First-principles data

formula  space group  method  result
Sr3PbSe4  Pm-3m  DFT-PBEsol  cell volume per atom 29.5 Å³/atom
TiLi2Al  Fm-3m  DFT-PBEsol  density of states N(E) averaged over approximately E_F ± 0.2 eV 0.573 states/eV per atom; mean Fermi speed 3.379 10⁵ m/s; Hill-averaged shear modulus G_H 49.10 GPa; Hill-averaged Young's modulus 116.4 GPa; elastic constant C11 95.49 GPa; elastic constant C12 44.83 GPa